DFT results

Formula & Space group & Method & Remark & Result \\
\hline
AuGaZr & P6$_{3}$mc, No. 186 & PET-OMat-S (machine-learned potential) & - & shear modulus (Hill average) 57.38 GPa; Young's modulus (Hill average) 148.1 GPa; elastic constant C11 211.9 GPa; elastic constant C12 105.6 GPa; elastic constant C13 72.44 GPa; elastic constant C33 156.6 GPa \\
Ti$_{2}$C (dititanium carbide) & R$\bar{3}$m, No. 166 & PET-OMAD-S (machine-learned potential) & - & shear modulus (Hill average) 55.81 GPa; Young's modulus (Hill average) 146.1 GPa; elastic constant C11 302.8 GPa; elastic constant C12 76.28 GPa; elastic constant C13 50.18 GPa; elastic constant C33 211.2 GPa \\
calcite-type zinc carbonate & - & PBEsol & - & shear modulus (Hill average) 55.32 GPa; Young's modulus (Hill average) 145.5 GPa; elastic constant C11 258.1 GPa; elastic constant C12 116.7 GPa; elastic constant C13 82.02 GPa \\
Ta5Bi & Cmmm & SevenNet-l3i5 (machine-learned potential) & doubtful: it relaxed to a cell whose proportions differ from the given one's by over 8% & shear modulus (Hill average) 22.35 GPa; Young's modulus (Hill average) 64.21 GPa; highest zone-centre vibration of the computed cell 162.5 cm⁻¹; Poisson's ratio (Hill average) 0.437; longitudinal speed of sound in a polycrystal 3.525 km/s; transverse speed of sound in a polycrystal 1.180 km/s \\